First-principles data

amorphous In-Zn-O with In:Zn = 1:2, O atom (bonded to 1 In and 2 Zn; 3.73 Å from the defect) at an O vacancy holding two H (charge +2; as one H on metal and a hydroxyl; the missing O was bonded to 2 In and 2 Zn; nearest metals In at 2.1 Å, Zn at 2.1 Å, Zn at 2.4 Å, In at 2.8 Å and Zn at 3.0 Å)
functional: r2SCAN
remark: such values missed their lab check; a learned potential made the glass
quadrupole coupling C_Q of ¹⁷O: -3.00 MHz
field-gradient asymmetry η: 0.57

amorphous Ga-Zn-O with Ga:Zn = 5:1, O atom (bonded to 3 Ga; 2.57 Å from the defect) at two interstitial H from a split H2 (charge 0; as one H on metal and a hydroxyl; the metals nearest to either H are Ga at 1.6 Å, Ga at 2.4 Å, Ga at 2.5 Å, Zn at 2.8 Å and Ga at 3.0 Å)
functional: LAK on r2SCAN geometries
remark: such values missed their lab check; a learned potential made the glass
quadrupole coupling C_Q of ¹⁷O: 3.90 MHz

amorphous In-Ga-O with In:Ga = 1:2, O atom (bonded to 2 In and 2 Ga; to 1 In and 2 Ga without the defect; 3.64 Å from the defect) at an O vacancy holding one H (charge -1; as H on metal; the missing O was bonded to 2 In and 1 Ga; nearest metals In at 1.6 Å, Ga at 1.8 Å, In at 2.5 Å, Ga at 3.1 Å and Ga at 3.3 Å)
functional: r2SCAN
remark: such values missed their lab check; a learned potential made the glass; metals trap two of the electrons, and in HSE06 such forms are almost never as stable as charge +1
quadrupole coupling C_Q of ¹⁷O: -3.33 MHz
field-gradient asymmetry η: 0.44

amorphous InGaZnO_x (In/Ga/Zn molar ratio 2/1/3), O atom (bonded to 1 In and 2 Zn; to 1 In and 3 Zn without the defect; 3.12 Å from the defect) at an O vacancy holding one H (charge -1; as H on metal; the missing O was bonded to 2 In and 2 Zn; nearest metals In at 1.4 Å, In at 2.3 Å, Zn at 2.4 Å, Zn at 3.1 Å and Zn at 3.1 Å)
functional: LAK on r2SCAN geometries
remark: such values missed their lab check; a learned potential made the glass; it may ionize in a larger cell; metals trap two of the electrons, and in HSE06 such forms are almost never as stable as charge +1
quadrupole coupling C_Q of ¹⁷O: 4.49 MHz

In$_{2}$O$_{3}$ in the amorphous phase, O atom (bonded to 4 In at 2.13 to 2.36 Å), defect-free, quenched sample 5
functional: r2SCAN with semicore states
remark: such values missed their lab check; a learned potential made the glass
quadrupole coupling C_Q of ¹⁷O: 1.95 MHz

amorphous In-Ga-Zn oxide (In:Ga:Zn = 5:1:6), O atom (bonded to 1 In and 2 Zn; 3.80 Å from the defect) at interstitial H (charge +1; as a hydroxyl; nearest metals Zn at 2.4 Å, Zn at 2.4 Å, In at 2.6 Å, Ga at 2.7 Å and In at 2.9 Å)
functional: LAK on r2SCAN geometries
remark: such values missed their lab check; a learned potential made the glass
quadrupole coupling C_Q of ¹⁷O: 4.43 MHz

amorphous In-Ga oxide (In:Ga = 2:1), O atom (bonded to 2 In and 1 Ga at 1.81 to 2.12 Å), defect-free, quenched sample 7
functional: r2SCAN with semicore states
remark: such values missed their lab check; a learned potential made the glass
quadrupole coupling C_Q of ¹⁷O: 5.38 MHz

amorphous In-Ga oxide (In:Ga = 3:1), O atom (bonded to 1 In and 2 Ga at 1.80 to 2.09 Å), defect-free, quenched sample 7
functional: LAK on r2SCAN geometries
remark: such values missed their lab check; a learned potential made the glass
quadrupole coupling C_Q of ¹⁷O: 3.60 MHz

amorphous InGaZnO_x (In/Ga/Zn molar ratio 1/4/1), O atom (bonded to 1 Ga and 2 Zn at 1.84 to 1.91 Å), defect-free, quenched sample 8
functional: LAK on r2SCAN geometries
remark: such values missed their lab check; a learned potential made the glass
quadrupole coupling C_Q of ¹⁷O: 4.25 MHz

amorphous Ga-Zn-O with Ga:Zn = 1:1, O atom (bonded to 3 Ga and 1 Zn; 2.87 Å from the defect) at an O vacancy (charge 0; the missing O was bonded to 1 Ga and 2 Zn; nearest metals Ga at 1.5 Å, Zn at 1.6 Å, Zn at 1.7 Å, Zn at 3.5 Å and Zn at 3.6 Å)
functional: r2SCAN
remark: such values missed their lab check; a learned potential made the glass
quadrupole coupling C_Q of ¹⁷O: -3.82 MHz
field-gradient asymmetry η: 0.38

amorphous In-Zn-O with In:Zn = 2:1, O atom (bonded to 3 In and 1 Zn; 3.04 Å from the defect) at interstitial H (charge -1; as H on metal; nearest metals Zn at 1.7 Å, In at 2.0 Å, Zn at 2.5 Å, In at 3.1 Å and In at 3.3 Å)
functional: LAK on r2SCAN geometries
remark: such values missed their lab check; a learned potential made the glass; usually not the lowest form at this charge; includes a lasting rearrangement of the glass
quadrupole coupling C_Q of ¹⁷O: 1.56 MHz

amorphous In-Ga-O with In:Ga = 1:5, O atom (neighbours Ga at 1.93 Å (which has 4 O), Ga at 1.96 Å (4 O), Ga at 2.00 Å (5 O); 1.98 Å from the defect) at an O vacancy (charge +2; the missing O was bonded to 3 Ga; nearest metals Ga at 1.8 Å, Ga at 2.0 Å, Ga at 2.3 Å, Ga at 2.5 Å and Ga at 3.2 Å)
functional: LAK on r2SCAN geometries
remark: such values missed their lab check; a learned potential made the glass; includes a lasting rearrangement of the glass
quadrupole coupling C_Q of ¹⁷O: 4.70 MHz
field-gradient asymmetry η: 0.87